Simulation summary

Compound, Space group, Case, Method, Result
Ra4Bi2RhIrO10, "C2, #5", -, DFT (r2SCAN), K_0 81 GPa
KLiCuPO4, P21212, -, hybrid DFT (HSE06), theoretical smallest direct gap 4.29 eV; theoretical density 3.38 g cm⁻³; formation energy ΔE_cp relative to the most competing phases 88 meV atom⁻¹
Cd3ZnP8 (cadmium zinc phosphide), "P21, #4", -, DFT (r2SCAN), atomic volume 22.4 Å³ per atom
RuOsSi2 (ruthenium osmium silicide), "P21, #4", interstitial hydrogen atom, DFT (r2SCAN), effective volume of one added hydrogen atom 3.2 Å³; change in total magnetic moment of the cell on adding one H atom 0.99 Bohr magnetons